Computed values

Q: What does ωB97M(2)//PBE0-D3(BJ) give for the gas-phase reaction SeH(NEt2) → Se + HNEt2 (remark: not checked against measurements)?
A: The molar enthalpy of reaction, Δ_rH_m, at 298 K is 128.0 kJ mol⁻¹.

Q: What does HSE06 on r2SCAN geometries give for a Zn atom (bonded to 4 O; 3.80 Å from the defect) at an O vacancy (charge +2; the missing O was bonded to 2 In and 2 Zn; nearest metals Zn at 2.1 Å, In at 2.3 Å, In at 2.5 Å, Zn at 3.0 Å and Zn at 3.1 Å) in amorphous In-Zn oxide (In:Zn = 1:1) (remark: such values missed their lab check; a learned potential made the glass)?
A: The ⁶⁷Zn quadrupolar coupling constant C_Q is -8.7 MHz.

Q: What does r2SCAN+rVV10 give for Bi/Ir(111) (single adatom)?
A: The shortest adatom–Ir bond length at the saddle point of the hop with the lowest activation energy is 2.64 Å, the elevation above the unadsorbed surface's outermost atom at the activated state of the easiest hop is 2.24 Å, the Bader charge at the saddle point for the most favorable hop is 0.60 e and the abs(ms) of the adatom from Hirshfeld partitioning, saddle point of the lowest-barrier hop is 0.00 μ_B.

Task: estimate the rev-vdW-DF2 result for Te adatom on a freestanding GaTe monolayer (remark: not checked against measurements).
Answer: binding energy of the free neutral atom to the sheet (positive if bound) 1.32 eV

Q: What does r2SCAN meta-GGA give for B substituting for C adjacent to the F interstitial in 4H-carborundum (P6_3mc) (4H polytype, charge 0, Cs symmetry, atom: the defect's B, with 1 F and 3 Si as neighbours)?
A: The Einstein wavenumber ν̃_E in the stiffest direction with the remaining atoms held fixed is 847 cm-1, the ν̃_E (intermediate-stiffness axis, all other atoms fixed) is 838 cm-1 and the Einstein wavenumber along the softest principal axis (all other atoms fixed) is 697 cm-1.

Task: estimate the RPBE ΔSCF on r2SCAN+rVV10 geometries result for a Cl atom (in Cl3Hf; bonded to Hf) of the adsorbed product of the step HfCl4 → HfCl3* + Cl* on Ru(0001)-(2×2) with 0.25 ML of O in hcp sites (surface coverage 0.99 nm⁻²) (remark: not checked against measurements; the product may have lower forms).
Answer: ΔEB(Cl 2p3/2) relative to Hf-bonded Cl in HfCl4 gas with the surface's pre-adsorption work function added -2.82 eV

Task: estimate the ωB97X-D3(BJ) result for gaseous SiCl(SH) (name: chloro(sulfanyl)silicon).
Answer: net atomic charge of silicon in the Hirshfeld scheme 0.20 e, net atomic charge of chlorine in the Hirshfeld scheme -0.14 e and Hirshfeld charge q(SH) -0.06 e

Task: estimate the r2SCAN+rVV10 result for the reaction Si-O + HF → Si-F + H-O of one molecule with one Si-O bond in phosphorus-doped oxide (PSG) with 1 P per 8 Si (Si32P4O74 cell) (transition structure for scission of a representative 1.62 Å bond in a 148° Si–O–Si bridge, target Si bound to 4 O, departing O to 2 Si) (remark: the glass is a bond-switching model).
Answer: Bader charge on Si at the site of attack 3.27 e, Bader charge on the leaving O atom -1.56 e, Bader charge on the F atom of the molecule -0.81 e and Bader charge of the transferred hydrogen 0.68 e